Calculated properties

compound & space group & system & method & remark & highest Γ-point phonon frequency [cm^-1] \\
\hline
NbIrCo & P6$_{3}$/mmc, hexagonal & at 4 GPa & HSE06 & without LO-TO splitting & 251 \\